At the HSE06 level, orthorhombic Zn5Mn4O9 (Cmc21) shows a calculated band gap of 1.89 eV.
According to r2SCAN, the V3Si–Si(001) interface has an interface energy of 1.24 J/m².